Formula, Space group, Theory, Calculated minimum direct band gap [eV]
ordered CdS0.5Te0.5, P3m1, HSEsol, 0.841